* Rh4V3Ge6 (I4/mmm): PBE ΔEf -0.14 eV per atom
* N3 Nb2 Ta1 (I4/mmm, #139): PET-OMAD-S (machine-learned potential) ΔEf -1.17 eV per atom